Simulation summary

compound	system	functional	remark	result
benzaldehyde adsorbed on amorphous SiO2 with 4.1 F per nm²	coverage 0.69 per nm², intact	HSE06-D3//r2SCAN+rVV10	not checked against measurements; one small patch, and a learned potential made the glass; the surface is metastable, as it has a lower form	adsorption energy (negative if bound) -0.83 eV
HCl on fluorinated alpha-Al2O3(0001) with 15.3 bridge-bonded F per nm²	not dissociated, surface concentration 0.73E14 cm-2	ωB97M-V//r2SCAN+rVV10	not checked against measurements	adsorption energy (negative if bound) -0.15 eV
HMe-amd adsorbed on Si-terminated IrSi(011) (axes b < a < c)	HMe-amd: N,N'-dimethylacetamidine	rev-vdW-DF2	this method missed its lab check	adsorption energy E_ads (negative = bound) -2.22 eV; formation energy w.r.t. CH4(g) + NH3(g) + H2(g) 2.32 eV
adsorbed cyclo-C(CHCH2)CHCHCHCHCH on the (111) surface of molybdenum	-	r2SCAN+rVV10//rev-vdW-DF2	the same calculation in rev-vdW-DF2 missed its lab check	adsorption energy E_ads (negative = bound) -3.64 eV; formation energy referenced to gas-phase CH4 and H2 6.49 eV
O2 adsorbed on the Ru(0001) surface precovered with 2.0 × 10^14 CH2CHCHCH2/cm²	1.02 nm² surface supercell	optB88-vdW//rev-vdW-DF2	the same calculation in rev-vdW-DF2 missed its lab check on clean surfaces; an adsorbed state may be short-lived	adsorption energy E_ads (negative = bound) -2.35 eV
chd adsorbed on Ir(211)	chd: 1,3-cyclohexadiene	RPBE//rev-vdW-DF2	the same calculation in rev-vdW-DF2 missed its lab check	adsorption energy E_ads (negative = bound) -2.04 eV; formation energy referenced to gas-phase CH4 and H2 5.22 eV
PH3 adsorbed on Cl-terminated Si(100)-(2×1) with one Cl per dimer atom	not dissociated, surface concentration 0.85E14 cm-2	CCSD(T)-corrected RPA+rSE//r2SCAN+rVV10	not checked against measurements	adsorption energy (negative if bound) -0.16 eV
N2O on hydroxylated m-HfO2 (-111) with 2.3 on-top OH, 2.3 bridging OH and 2.3 co-adsorbed H2O molecules per nm²	not dissociated, surface concentration 0.76E14 cm-2	RPBE-D3//r2SCAN+rVV10	not checked against measurements	adsorption energy (negative if bound) -0.28 eV
CH3 on the bare tungsten (110) surface	not dissociated, surface concentration 0.88E14 cm-2	r2SCAN+rVV10	this method missed its lab check	adsorption energy (negative if bound) -2.75 eV
SiH(NMe2)3 adsorbed on fluorinated wurtzite ZnO(10-10), with 11.9 F per nm²	coverage 0.75 per nm², intact	r2SCAN+rVV10	not checked against measurements; the surface is metastable, as it has a lower form; a bond of the surface opens	adsorption energy (negative if bound) -1.60 eV
atomic Cl adsorbed on fluorinated anatase TiO2(101), with 5.2 terminal F and 5.2 bridging F per nm²	coverage of 0.86 × 10¹⁴ cm⁻²	ωB97M-V//r2SCAN+rVV10	not checked against measurements	adsorption energy (negative if bound) -0.10 eV; adsorption energy relative to ½ Cl2 1.15 eV
Hf(NEtMe)4 adsorbed on TiN(111), with a full layer of O in the places of the next N	not dissociated, surface concentration 0.68E14 cm-2	r2SCAN+rVV10	not checked against measurements; an idealized termination; a bond of the surface opens	adsorption energy (negative if bound) -2.08 eV
MeSO3H adsorbed on amorphous Si3N4 with 4.3 NH2 and 4.3 NH per nm²	not dissociated, surface concentration 0.86E14 cm-2	r2SCAN+rVV10	not checked against measurements; one small patch, and a learned potential made the glass; the surface is metastable, as it has a lower form; at best metastable, as a reacted form is lower in r2SCAN+rVV10	adsorption energy (negative if bound) -0.66 eV
NO adsorbed on the Si-terminated CoSi2(111) surface pre-covered by 2.7 O nm⁻²	1.12 nm² surface supercell	RPBE//rev-vdW-DF2	the same calculation in rev-vdW-DF2 missed its lab check on clean surfaces; the surface itself rearranges	adsorption energy E_ads (negative = bound) -1.54 eV; adsorption energy difference from the bare surface (positive if weaker) -0.51 eV